{"formula": "C dangling bond (backed by three C, a C on a Si site of the top layer) with added SH near the interface of SiO2 on the polar faces of 4H-SiC (model 4)", "case": "interface 1 (SiO₂ on the silicon face, (0001), of 4H-SiC), 1.1 Å into the 4H-SiC", "xc": "TASK", "remark": "one site in one model; one charge is only metastable; a lower structure may be missing; its depth differs with its charge; the same calculation in HSE06 missed its lab check", "E(+1/0) − EV in terms of the 4H-SiC valence band edge [eV]": -0.45}